Crystal	Symmetry	System	Method	Remark	Result
the reaction CH3CH2OH* → CH3CHOH* + H* on Rh(111) precovered with 9.9 CO per nm²	-	1.01 nm² cell	r2SCAN+rVV10//rev-vdW-DF2	the same calculation in rev-vdW-DF2 missed its lab check on clean surfaces' barriers; the barrier may be too high, as the path starts above the reactants' lowest state; the barrier may be too low, as DFT didn't follow the whole path; the slab's lower magnetic state isn't used	activation barrier relative to the adsorbed reactant 0.72 eV
the gas-phase reaction Al(dmap)Cl2 → AlHCl2 + CH3N(CH3)CH2C(CH3)O	-	dmap: 1-dimethylamino-2-propoxide	transition-state theory on ωB97M-V//PBE0-D3(BJ) with Lindemann falloff	this method missed its lab check on main-group rates; the saddle lies below the separated products	log10 of the pressure-dependent rate constant in s⁻¹ at 300 °C and 100 Pa of N2 -9.0
gaseous TaCl3Br2	-	name: dibromotrichlorotantalum	ωB97X-D3(BJ)	-	Hirshfeld charge on Ta 0.55 e; lowest net atomic charge on Cl from Hirshfeld population analysis -0.16 e; most positive Hirshfeld charge on a single Cl atom -0.10 e; Hirshfeld partial charge on each bromine atom -0.07 e
wurtzite AlN	P63mc, no. 186	vacancy–H defect pair (V_Al–H_i), charge 0, spin 1, about Cs symmetry, nucleus: N with 3 Al at 1.83 to 1.84 Å, 3.35 Å from the atom with the most spin	HSE06 hybrid DFT	-	nitrogen-14 hyperfine interaction tensor eigenvalue closest to zero 4.06 MHz; intermediate-magnitude principal value of the ¹⁴N hyperfine tensor 4.57 MHz; largest-magnitude principal value of the ¹⁴N hyperfine tensor 20.8 MHz; core spin-polarisation contribution to the ¹⁴N Fermi contact term -5.64 MHz
half-Heusler SnAuMg	-	-	RPBE + Boltzmann transport	the same calculation in r2SCAN missed its lab check	λ_mfp at 295 K, from ρλ/ρ_e-ph 13.9 nm; current-weighted average mean free path of electrons at 295 K 14.6 nm
amorphous InGaZnO4	-	Zn atom (with a share of the trapped electrons; neighbours O at 2.05, 2.16, 2.17 and 2.24 Å; nearest metal Ga at 2.58 Å; 1.93 Å from the defect) at an O vacancy (charge 0; the missing O was bonded to 2 Ga and 1 Zn; nearest metals Ga at 1.3 Å, Zn at 1.9 Å, Ga at 2.5 Å, Ga at 3.1 Å and Zn at 3.4 Å)	LAK on r2SCAN geometries	such values missed their lab check; a learned potential made the glass	C_Q (e²qQ/h) of ⁶⁷Zn -14.9 MHz; EFG asymmetry parameter η 0.74
the aqueous equilibrium [SbF3(OH)]⁻ + HF ⇌ [SbF4(H2O)]⁻	-	-	PBE0-D3(BJ)/SMD//B3LYP-D4 with 12 explicit outer waters	not checked against measurements, and ωB97M-V/SMD's mean absolute error on binding constants is 1.8 log units	log K at 25 °C 4.5
ZnO(0001) (wurtzite, hydroxylated, bridging OH 5.6/nm²)	-	(dimethylamino)trimethylsilane adsorbed, 1.08 nm² supercell	transition-state theory on optB88-vdW//r2SCAN+rVV10	not checked against measurements; includes a rearrangement of the surface; the polar slab has an unscreened field	Arrhenius E_a for molecular desorption at 250 °C 0.78 eV; log10(k_des/s⁻¹) for molecular desorption at 150 °C 9.7; log10(k_des/s⁻¹) for molecular desorption at 250 °C 11.5; log10(k_des/s⁻¹) for molecular desorption at 350 °C 12.7
surface reaction Ta(CH2)(CH3)_ads → Ta(CH3)_ads + CH2_ads on Al3Ta(110), Al termination	-	-	harmonic transition-state theory on optB88-vdW//rev-vdW-DF2	the same calculation in rev-vdW-DF2 missed its lab check on barriers; the saddle has no imaginary mode on a rigid slab	log10(k_1/s⁻¹), forward step, T = 200 °C 2.1; log10(k_1/s⁻¹), forward step, T = 300 °C 4.0; log10(k_1/s⁻¹), forward step, T = 400 °C 5.4; log10 k_b (s⁻¹ per site, unit coverages) at 300 °C 10.3
the gas-phase reaction [InEt]2 → 2 InEt	-	-	ωB97M-V//PBE0-D3(BJ)	-	ΔH_298K of dissociation 36.0 kJ mol⁻¹; Gibbs free energy change of the reaction at 298 K and 1 bar -10 kJ mol⁻¹; Gibbs free energy change of the reaction at 500 K and 1 bar -44 kJ mol⁻¹; Gibbs free energy change of the reaction at 700 K and 1 bar -78 kJ mol⁻¹
tetragonal ZnIr2B2	I4/mmm, no. 139	after r2SCAN structural relaxation	DFT (PBEsol)	-	v_F (Fermi-surface average) 6.04 ×10⁵ m/s
dissociation of adsorbed Ta(HF)(NH)F2 to adsorbed Ta(NH)F2 and HF on N-terminated ε-TaN(10-11)	-	-	harmonic transition-state theory on r2SCAN+rVV10//rev-vdW-DF2	the same calculation in rev-vdW-DF2 missed its lab check on barriers; freeing the products takes more than this barrier; a reactant or product has no intact minimum	log10(k_1/s⁻¹), forward step, T = 200 °C 10.0; log10(k_1/s⁻¹), forward step, T = 300 °C 10.4; log10(k_1/s⁻¹), forward step, T = 400 °C 10.8
Ge-site P-doped Si3Ge (P-4m2, P/(P+Ge) = 6.25%, N_P = 7.5×10²⁰ cm⁻³)	-	ordered-alloy model without spin-orbit coupling, periodic arrangement of neutral dopant atoms, undoped bulk r2SCAN cell dimensions	TASK on r2SCAN geometries	the same calculation in HSE06 missed its lab check; the sampled k-points may miss some valleys	optical mass m_opt with the donors replaced by host atoms and jellium at the same free-electron count 0.432 m₀; unscreened plasma energy E_p of the undoped host with an equal conduction-electron density on a uniform positive background 1.55 eV
SiH3(NEt2) adsorbed on α-cristobalite SiO2(101) with 4.9 single silanols per nm²	-	not dissociated, surface concentration 0.61E14 cm-2	RPBE-D3//r2SCAN+rVV10	the same calculation in r2SCAN+rVV10 missed its lab check	binding energy to the surface (negative if bound) -0.81 eV
gas-phase dissociation SiMe3(StBu)⁺ → SiMe2(StBu) + CH3⁺	-	-	ωB97M-V//ωB97X-D3(BJ)	not checked against measurements	fragmentation energy at 0 K 5.51 eV
antipolar Pbca ZrO2 (010) slab in vacuum (2 cation layers)	-	indices in the a, b, c = 10.1, 5.3, 5.1 Å setting, adsorbate-free	PBEsol on r2SCAN+rVV10 geometries	not checked against measurements	energy of the uncleaved crystal above the bulk monoclinic phase (space group P21/c) 41.0 meV per cation